First-principles data

When Na3TbY2Te6 (C2/m, monoclinic) is calculated with r2SCAN+rVV10 shifted to the HSE06 gap (remark: 4f levels left out), the calculated onset–gap separation (E_onset − E_gap) is 1.06 eV, the threshold energy for direct absorption of 10 per micrometer is 2.97 eV, the absorption coefficient at 589 nm from direct transitions is 0.00 per μm and the ideal solar cell efficiency for a 0.5 μm thick absorber with direct absorption only is 3.6 %.
We ran r2SCAN+rVV10 shifted to the HSE06 gap on NbS2 (Cmcm) and found that its n∞ is 4.67, its high-frequency dielectric constant is 21.8, its RI at 589 nm is 2.80, its double refraction at long wavelengths is 1.709, its Δn at 589 nm is 1.184 and its threshold energy for direct absorption of 1 per micrometer is 0.65 eV.
We ran r2SCAN on CsVP2S7 (C2) and found that its largest local spin moment inside an integration sphere is 1.70 Bohr magnetons.
We ran r2SCAN on Sc2Co2Al (Immm) and found that its shear elastic modulus is 47.1 GPa, its elastic modulus (E) is 124 GPa, its Poisson's ratio is 0.32, its density is 4.91 g cm⁻³, its B is 112 GPa and its AU is 0.57.
We ran r2SCAN + SOC on Rb2MnSc2S6 (C2/m, monoclinic) and found that its magnetocrystalline anisotropy constant is 0.0054 MJ/m³, its magnetocrystalline anisotropy energy is 0.0091 meV per magnetic atom and its spin magnetization μ₀M is 0.13 T.
We ran r2SCAN on Zr5Ru4Zn (P4/mmm, tetragonal) and found that its C11 is 322 GPa, its C12 is 100 GPa, its C13 is 109 GPa, its C33 is 267 GPa, its C44 is 71.2 GPa and its C66 is 72.2 GPa.
We ran HSE06 on K2LiLuCl6 (Fm-3m) and found that its calculated lowest direct bandgap is 6.53 eV and its calculated band gap with SOC is 6.44 eV.
When Rb3Li2RhF9 (P-3m1) is calculated with r2SCAN, the Rh atomic magnetic moment μ(Rh) is 0.58 Bohr magnetons.
We ran r2SCAN on BaCa2Zn (P4mm, tetragonal) and found that its width of the hyperbolic frequency range is 0.00 eV and its average imaginary part of the interband relative permittivity (800–2500 nm) is 34.
We ran r2SCAN on YMnRuP2 (I-4m2, tetragonal) and found that its Y 4d PDOS at EF (states/eV/Y atom) is 0.44, its Mn 3d PDOS at EF (states/eV/Mn atom) is 0.79, its Ru 4d PDOS at EF (states/eV/Ru atom) is 0.79 and its P 3p PDOS at EF (states/eV/P atom) is 0.20.
We ran r2SCAN on Ca2InSbO6 (C2/m) and found that its Pugh's ratio B/G is 2.29, its P-wave velocity VP is 6.81 km s⁻¹, its vt is 3.58 km s⁻¹, its average speed of sound is 4.00 km s⁻¹, its Debye temp. is 511 K and its amorphous limit of the lattice thermal conductivity is 1.4 W/m-K.
We ran r2SCAN on MoMn2Ni9 (P4/mmm, tetragonal) and found that its bare plasma frequency ωpl is 2.53 eV, its RMS Fermi velocity is 2.28 ×10⁵ m/s, its figure of merit ρ0λ is 21.1 ×10⁻¹⁶ Ω m², its smallest principal plasma frequency is 0.77 eV, its maximum plasma energy ħω_p is 3.05 eV and its ρλ product along the best axis is 14.5 ×10⁻¹⁶ Ω m².
We ran r2SCAN on LaVSi (P4/nmm, tetragonal) and found that its bare plasma frequency ωpl is 2.35 eV, its RMS Fermi velocity is 2.70 ×10⁵ m/s, its figure of merit ρ0λ is 26.7 ×10⁻¹⁶ Ω m², its smallest principal plasma frequency is 1.65 eV, its maximum plasma energy ħω_p is 2.63 eV and its ρλ product along the best axis is 21.5 ×10⁻¹⁶ Ω m².
When the 151Eu Mössbauer spectrum of EuTa2O6 (P4/mmm) is calculated with r2SCAN, the Eu IS vs. EuF3 is -11.9 mm/s, the Eu quadrupole coupling constant is -1.58 mm/s, the zz component of the Eu electric-field-gradient tensor in its principal axis system is -1.26 ×10²¹ V/m² and the quadrupole asymmetry parameter for europium is 0.00.
We ran r2SCAN on La5Pd2In (I4/mcm, tetragonal) and found that its In NQCC (absolute value) is 48.8 MHz and its highest zero-field quadrupole resonance frequency of the In nuclei is 8.13 MHz.
When BaBi(SeO3)2Cl (Cmc21, orthorhombic) is calculated with r2SCAN, the electron band mass is 1.60 mₑ.